First-principles data

Crystal & Symmetry & Functional & Result \\
\hline
thortveitite-type Yb$_2$Si$_2$O$_7$ & - & r²SCAN & maximum local spin magnetic moment μ$_{spin}$ within a sphere 0.95 μB \\
Sc$_5$Mg$_2$Ir$_2$Pd & P4/mbm & r²SCAN & mean atoms-in-molecules (AIM) charge on Sc 1.40 e; mean atoms-in-molecules (AIM) charge on Mg 0.70 e; mean atoms-in-molecules (AIM) charge on Ir -3.13 e; mean atoms-in-molecules (AIM) charge on Pd -2.16 e \\